Computed values

Zr4FeZn3 (P4/mmm, tetragonal)
functional: r²SCAN
plasma energy: 2.39 eV
RMS Fermi velocity: 2.77 ×10⁵ m/s
ρλ: 26.4 ×10⁻¹⁶ Ω m²
lowest plasma frequency ω_p: 1.18 eV
highest plasma frequency ω_p in any direction: 2.81 eV
best-axis ρλ: 19.6 ×10⁻¹⁶ Ω m²

Ca3Ni6Sn5 (Immm, orthorhombic)
functional: r²SCAN
plasma energy: 3.57 eV
RMS Fermi velocity: 3.99 ×10⁵ m/s
ρλ: 17.0 ×10⁻¹⁶ Ω m²
lowest plasma frequency ω_p: 2.77 eV
highest plasma frequency ω_p in any direction: 4.07 eV
best-axis ρλ: 12.3 ×10⁻¹⁶ Ω m²

CuSBr (P-3m1, trigonal)
functional: r²SCAN+rVV10
plasma energy: 2.16 eV
RMS Fermi velocity: 3.44 ×10⁵ m/s
ρλ: 37.8 ×10⁻¹⁶ Ω m²
lowest plasma frequency ω_p: 1.44 eV
highest plasma frequency ω_p in any direction: 2.44 eV
best-axis ρλ: 30.8 ×10⁻¹⁶ Ω m²

TaRu3Ga2 (P4/mmm, tetragonal)
functional: r²SCAN
plasma energy: 4.61 eV
RMS Fermi velocity: 6.41 ×10⁵ m/s
ρλ: 15.4 ×10⁻¹⁶ Ω m²
lowest plasma frequency ω_p: 4.06 eV
highest plasma frequency ω_p in any direction: 4.86 eV
best-axis ρλ: 14.7 ×10⁻¹⁶ Ω m²

CaAg (Pm-3m)
functional: r²SCAN
plasma energy: 6.60 eV
RMS Fermi velocity: 7.31 ×10⁵ m/s
ρλ: 9.24 ×10⁻¹⁶ Ω m²

eta-Nb3Ni2Si
functional: r²SCAN
plasma energy: 1.64 eV
RMS Fermi velocity: 1.44 ×10⁵ m/s
ρλ: 27.7 ×10⁻¹⁶ Ω m²

Ba2NiPaO6 (Fm-3m, cubic)
functional: r²SCAN+U
plasma energy: 2.34 eV
RMS Fermi velocity: 4.05 ×10⁵ m/s
ρλ: 37.2 ×10⁻¹⁶ Ω m²
spin polarization P of the electric current: 100 %

LaOsSi (P4/nmm)
functional: r²SCAN
plasma energy: 3.53 eV
RMS Fermi velocity: 3.74 ×10⁵ m/s
ρλ: 15.6 ×10⁻¹⁶ Ω m²
lowest plasma frequency ω_p: 3.36 eV
highest plasma frequency ω_p in any direction: 3.83 eV
best-axis ρλ: 13.0 ×10⁻¹⁶ Ω m²

BaZn2Ga6 (P4/mmm, tetragonal)
functional: r²SCAN
plasma energy: 7.11 eV
RMS Fermi velocity: 11.5 ×10⁵ m/s
ρλ: 11.9 ×10⁻¹⁶ Ω m²
lowest plasma frequency ω_p: 3.29 eV
highest plasma frequency ω_p in any direction: 8.39 eV
best-axis ρλ: 8.78 ×10⁻¹⁶ Ω m²

Ba2AlTe3O12 (R-3m, rhombohedral)
functional: r²SCAN
plasma energy: 2.09 eV
RMS Fermi velocity: 4.53 ×10⁵ m/s
ρλ: 51.5 ×10⁻¹⁶ Ω m²
lowest plasma frequency ω_p: 2.08 eV
highest plasma frequency ω_p in any direction: 2.10 eV
best-axis ρλ: 47.8 ×10⁻¹⁶ Ω m²

Pd2PtCu4 (Immm)
functional: r²SCAN
plasma energy: 5.10 eV
RMS Fermi velocity: 6.23 ×10⁵ m/s
ρλ: 12.6 ×10⁻¹⁶ Ω m²
lowest plasma frequency ω_p: 4.26 eV
highest plasma frequency ω_p in any direction: 6.34 eV
best-axis ρλ: 8.43 ×10⁻¹⁶ Ω m²

PdPt4Se8 (R-3m, rhombohedral)
functional: r²SCAN
plasma energy: 2.72 eV
RMS Fermi velocity: 6.50 ×10⁵ m/s
ρλ: 45.7 ×10⁻¹⁶ Ω m²
lowest plasma frequency ω_p: 2.23 eV
highest plasma frequency ω_p in any direction: 2.93 eV
best-axis ρλ: 40.1 ×10⁻¹⁶ Ω m²

BaPd3Sb2 (C2/m, monoclinic)
functional: r²SCAN
plasma energy: 3.36 eV
RMS Fermi velocity: 4.82 ×10⁵ m/s
ρλ: 22.1 ×10⁻¹⁶ Ω m²
lowest plasma frequency ω_p: 2.01 eV
highest plasma frequency ω_p in any direction: 4.93 eV
best-axis ρλ: 10.8 ×10⁻¹⁶ Ω m²

MnNiPdAu (I-4m2, tetragonal)
functional: r²SCAN
plasma energy: 3.51 eV
RMS Fermi velocity: 2.61 ×10⁵ m/s
ρλ: 12.6 ×10⁻¹⁶ Ω m²
lowest plasma frequency ω_p: 3.21 eV
highest plasma frequency ω_p in any direction: 3.65 eV
best-axis ρλ: 12.3 ×10⁻¹⁶ Ω m²

Ti4Ru5Ga (P4/mmm, tetragonal)
functional: r²SCAN
plasma energy: 4.09 eV
RMS Fermi velocity: 6.66 ×10⁵ m/s
ρλ: 20.8 ×10⁻¹⁶ Ω m²
lowest plasma frequency ω_p: 2.92 eV
highest plasma frequency ω_p in any direction: 4.57 eV
best-axis ρλ: 17.3 ×10⁻¹⁶ Ω m²

TbIr4B4 (P4_2/n, tetragonal)
functional: r²SCAN
plasma energy: 2.43 eV
RMS Fermi velocity: 3.43 ×10⁵ m/s
ρλ: 30.8 ×10⁻¹⁶ Ω m²
lowest plasma frequency ω_p: 1.70 eV
highest plasma frequency ω_p in any direction: 3.45 eV
best-axis ρλ: 16.9 ×10⁻¹⁶ Ω m²

Mn5Ru (C2/m, monoclinic)
functional: r²SCAN
plasma energy: 3.32 eV
RMS Fermi velocity: 3.10 ×10⁵ m/s
ρλ: 14.6 ×10⁻¹⁶ Ω m²
lowest plasma frequency ω_p: 2.74 eV
highest plasma frequency ω_p in any direction: 3.90 eV
best-axis ρλ: 11.0 ×10⁻¹⁶ Ω m²

SrAg2As2 (I4/mmm)
functional: r²SCAN
plasma energy: 3.03 eV
RMS Fermi velocity: 4.66 ×10⁵ m/s
ρλ: 28.0 ×10⁻¹⁶ Ω m²
lowest plasma frequency ω_p: 3.03 eV
highest plasma frequency ω_p in any direction: 3.04 eV
best-axis ρλ: 24.5 ×10⁻¹⁶ Ω m²

La4PdGe2 (I-42d, tetragonal)
functional: r²SCAN
plasma energy: 1.26 eV
RMS Fermi velocity: 1.44 ×10⁵ m/s
ρλ: 48.5 ×10⁻¹⁶ Ω m²
lowest plasma frequency ω_p: 1.14 eV
highest plasma frequency ω_p in any direction: 1.32 eV
best-axis ρλ: 44.1 ×10⁻¹⁶ Ω m²

MgRh3In2 (P-3m1, trigonal)
functional: r²SCAN
plasma energy: 4.30 eV
RMS Fermi velocity: 6.64 ×10⁵ m/s
ρλ: 21.7 ×10⁻¹⁶ Ω m²
lowest plasma frequency ω_p: 3.26 eV
highest plasma frequency ω_p in any direction: 4.73 eV
best-axis ρλ: 18.8 ×10⁻¹⁶ Ω m²

Ca3Mg7Cu2 (R-3m, rhombohedral)
functional: r²SCAN
plasma energy: 4.80 eV
RMS Fermi velocity: 6.37 ×10⁵ m/s
ρλ: 14.8 ×10⁻¹⁶ Ω m²
lowest plasma frequency ω_p: 4.35 eV
highest plasma frequency ω_p in any direction: 5.58 eV
best-axis ρλ: 11.6 ×10⁻¹⁶ Ω m²

HfZrFeSi2 (C2/m)
functional: r²SCAN
plasma energy: 1.99 eV
RMS Fermi velocity: 2.28 ×10⁵ m/s
ρλ: 30.8 ×10⁻¹⁶ Ω m²
lowest plasma frequency ω_p: 1.69 eV
highest plasma frequency ω_p in any direction: 2.26 eV
best-axis ρλ: 25.4 ×10⁻¹⁶ Ω m²

LaNi (Pnma, orthorhombic)
functional: r²SCAN
plasma energy: 2.92 eV
RMS Fermi velocity: 3.14 ×10⁵ m/s
ρλ: 19.8 ×10⁻¹⁶ Ω m²
lowest plasma frequency ω_p: 2.38 eV
highest plasma frequency ω_p in any direction: 3.59 eV
best-axis ρλ: 13.2 ×10⁻¹⁶ Ω m²

Y4RuIr3 (I4/mmm, tetragonal)
functional: r²SCAN
plasma energy: 4.86 eV
RMS Fermi velocity: 7.34 ×10⁵ m/s
ρλ: 16.4 ×10⁻¹⁶ Ω m²
lowest plasma frequency ω_p: 4.82 eV
highest plasma frequency ω_p in any direction: 4.93 eV
best-axis ρλ: 15.9 ×10⁻¹⁶ Ω m²

Bi6GaO12 (R-3, rhombohedral)
functional: r²SCAN
plasma energy: 1.40 eV
RMS Fermi velocity: 1.40 ×10⁵ m/s
ρλ: 37.6 ×10⁻¹⁶ Ω m²
lowest plasma frequency ω_p: 1.16 eV
highest plasma frequency ω_p in any direction: 1.50 eV
best-axis ρλ: 33.9 ×10⁻¹⁶ Ω m²

Ba2CaAsO6 (Fm-3m)
functional: r²SCAN
plasma energy: 1.60 eV
RMS Fermi velocity: 1.58 ×10⁵ m/s
ρλ: 32.7 ×10⁻¹⁶ Ω m²
spin polarization P of the electric current: -100 %

MgPt6Zn8 (R-3)
functional: r²SCAN
plasma energy: 5.69 eV
RMS Fermi velocity: 7.64 ×10⁵ m/s
ρλ: 12.1 ×10⁻¹⁶ Ω m²
lowest plasma frequency ω_p: 5.54 eV
highest plasma frequency ω_p in any direction: 5.77 eV
best-axis ρλ: 11.8 ×10⁻¹⁶ Ω m²

Mn3Ir (Cmcm, orthorhombic)
functional: r²SCAN
plasma energy: 2.51 eV
RMS Fermi velocity: 2.81 ×10⁵ m/s
ρλ: 24.6 ×10⁻¹⁶ Ω m²
lowest plasma frequency ω_p: 2.34 eV
highest plasma frequency ω_p in any direction: 2.70 eV
best-axis ρλ: 21.2 ×10⁻¹⁶ Ω m²

Y2Mg2In (R-3m, rhombohedral)
functional: r²SCAN
plasma energy: 3.63 eV
RMS Fermi velocity: 3.89 ×10⁵ m/s
ρλ: 15.7 ×10⁻¹⁶ Ω m²
lowest plasma frequency ω_p: 3.49 eV
highest plasma frequency ω_p in any direction: 3.89 eV
best-axis ρλ: 13.6 ×10⁻¹⁶ Ω m²

V3Mn5 (Cmmm, orthorhombic)
functional: r²SCAN
plasma energy: 3.34 eV
RMS Fermi velocity: 4.32 ×10⁵ m/s
ρλ: 20.4 ×10⁻¹⁶ Ω m²
lowest plasma frequency ω_p: 3.26 eV
highest plasma frequency ω_p in any direction: 3.42 eV
best-axis ρλ: 20.0 ×10⁻¹⁶ Ω m²

antiperovskite Co3SnC (Pm-3m)
functional: r²SCAN
plasma energy: 2.60 eV
RMS Fermi velocity: 3.00 ×10⁵ m/s
ρλ: 23.0 ×10⁻¹⁶ Ω m²
spin polarization P of the electric current: 7 %

La3Pt4In2Ge2 (P-3m1, trigonal)
functional: r²SCAN
plasma energy: 3.29 eV
RMS Fermi velocity: 4.92 ×10⁵ m/s
ρλ: 23.3 ×10⁻¹⁶ Ω m²
lowest plasma frequency ω_p: 1.10 eV
highest plasma frequency ω_p in any direction: 3.95 eV
best-axis ρλ: 16.2 ×10⁻¹⁶ Ω m²